DFT results

r2SCAN+rVV10 run on BiCaCs (space group P63/mmc) finished: energy of formation = -0.70 eV per atom
DFT (r2SCAN) run on Ba5IrGeBi (space group Fmmm) finished: energy of formation = -0.66 eV per atom
DFT (r2SCAN) run on VMnMgTe3 (space group Pmmn) finished: energy of formation = -0.72 eV per atom
DFT (r2SCAN) run on LiLaSiS4 (space group Ama2) finished: energy of formation = -1.64 eV per atom
DFT (r2SCAN) run on cubic RuSrO3 (space group Pm-3m) finished: energy of formation = -2.02 eV per atom
r2SCAN+rVV10 run on Ac2TeSeF2 (space group P4/nmm) finished: energy of formation = -3.27 eV per atom
DFT (r2SCAN) run on Ni3Re2Si (space group P63/mmc) finished: energy of formation = -0.27 eV per atom
DFT (r2SCAN) run on AlFe4Zr (space group F-43m) finished: energy of formation = -0.19 eV per atom
DFT (LDA) run on RhMn2O6 (space group C2/m) finished: energy of formation = -1.64 eV per atom
r2SCAN+U run on V2O3(OH) (space group P21/m) finished: energy of formation = -2.19 eV per atom
r2SCAN+rVV10 run on SbAs3Se6 (space group P21) finished: energy of formation = -0.15 eV per atom
DFT (r2SCAN) run on ZnLi2S2 (space group R3m), ISPIN = 1 finished: energy of formation = -1.28 eV per atom